When NiIr3 in C2/m is calculated with r2SCAN, the nickel 3d occupation number per atom is 8.7, the occupied Ni 3d band centre relative to E$_{F}$ is -2.13 eV, the iridium 5d occupation number per atom is 7.9 and the occupied Ir 5d band centre relative to E$_{F}$ is -3.87 eV. When Cs$_{2}$Sr$_{2}$SbP in P4mm, No. 99 is calculated with r²SCAN+rVV10, the phosphorus 3p occupation number per atom is 4.9 and the barycentre of the filled part of the P 3p band referenced to the valence band edge E$_{v}$ is -0.56 eV. We ran r2SCAN on BaPdIn4 in Pmma and found that its indium 5p occupation number per atom is 2.1 and its occupied In 5p band centre relative to E$_{F}$ is -2.98 eV. When Y$_{2}$Co$_{2}$Ga in Cmmm, No. 65 is calculated with r2SCAN, the yttrium 4d occupation number per atom is 2.1, the occupied Y 4d band centre relative to E$_{F}$ is -2.06 eV, the cobalt 3d occupation number per atom is 7.8, the occupied Co 3d band centre relative to E$_{F}$ is -2.21 eV, the gallium 4s occupation number per atom is 1.3 and the occupied Ga 4s band centre relative to E$_{F}$ is -6.19 eV. When Tl$_{2}$PbAt$_{4}$ in Cmmm, No. 65 is calculated with r²SCAN+rVV10, the thallium 6s occupation number per atom is 2.0, the barycentre of the filled part of the Tl 6s band referenced to the valence band edge E$_{v}$ is -4.70 eV, the thallium 6p occupation number per atom is 1.0, the barycentre of the filled part of the Tl 6p band referenced to the valence band edge E$_{v}$ is -3.57 eV, the lead 6s occupation number per atom is 2.0 and the barycentre of the filled part of the Pb 6s band referenced to the valence band edge E$_{v}$ is -7.98 eV. When Mg$_{2}$Pd$_{4}$BiSb in R$\bar{3}$m, No. 166 is calculated with r2SCAN, the antimony 5s occupation number per atom is 1.6, the occupied Sb 5s band centre relative to E$_{F}$ is -10.19 eV, the antimony 5p occupation number per atom is 3.7 and the occupied Sb 5p band centre relative to E$_{F}$ is -4.30 eV. When Sc$_{3}$VO in P4/mmm, No. 123 is calculated with r2SCAN, the scandium 3d occupation number per atom is 1.8, the occupied Sc 3d band centre relative to E$_{F}$ is -1.64 eV, the vanadium 3d occupation number per atom is 3.8, the occupied V 3d band centre relative to E$_{F}$ is -1.31 eV, the oxygen 2p occupation number per atom is 5.0 and the occupied O 2p band centre relative to E$_{F}$ is -6.75 eV. When RbSrTiCl6 in Cc is calculated with r²SCAN+U+rVV10, the rubidium 4p occupation number per atom is 6.0, the barycentre of the filled part of the Rb 4p band referenced to the valence band edge E$_{v}$ is -9.96 eV, the titanium 3d occupation number per atom is 2.4, the barycentre of the filled part of the Ti 3d band referenced to the valence band edge E$_{v}$ is -2.62 eV, the chlorine 3p occupation number per atom is 5.6 and the barycentre of the filled part of the Cl 3p band referenced to the valence band edge E$_{v}$ is -3.09 eV. When Y$_{2}$PdPt$_{3}$In$_{2}$ in P3m1, No. 156 is calculated with r2SCAN, the yttrium 4d occupation number per atom is 2.0, the occupied Y 4d band centre relative to E$_{F}$ is -2.77 eV, the palladium 4d occupation number per atom is 9.3, the occupied Pd 4d band centre relative to E$_{F}$ is -3.10 eV, the platinum 5d occupation number per atom is 9.0 and the occupied Pt 5d band centre relative to E$_{F}$ is -3.25 eV. When RbAgMoO$_{4}$ in P2$_{1}$/m, No. 11 is calculated with r2SCAN, the rubidium 4p occupation number per atom is 6.0, the barycentre of the filled part of the Rb 4p band referenced to the valence band edge E$_{v}$ is -9.44 eV, the silver 4d occupation number per atom is 9.8, the barycentre of the filled part of the Ag 4d band referenced to the valence band edge E$_{v}$ is -1.63 eV, the molybdenum 4d occupation number per atom is 3.5 and the barycentre of the filled part of the Mo 4d band referenced to the valence band edge E$_{v}$ is -4.50 eV. When C14H8F12FeP2 in C2/c is calculated with r²SCAN+rVV10, the hydrogen 1s occupation number per atom is 0.7, the barycentre of the filled part of the H 1s band referenced to the valence band edge E$_{v}$ is -6.82 eV, the fluorine 2p occupation number per atom is 5.1 and the barycentre of the filled part of the F 2p band referenced to the valence band edge E$_{v}$ is -7.01 eV. We ran r2SCAN on Na$_{3}$Tb$_{2}$BiS$_{6}$ in C2/m, No. 12 and found that its terbium 5d occupation number per atom is 1.8, its bismuth 6s occupation number per atom is 2.0, its barycentre of the filled part of the Bi 6s band referenced to the valence band edge E$_{v}$ is -9.37 eV, its bismuth 6p occupation number per atom is 2.1, its sulfur 3p occupation number per atom is 4.9 and its barycentre of the filled part of the S 3p band referenced to the valence band edge E$_{v}$ is -1.65 eV.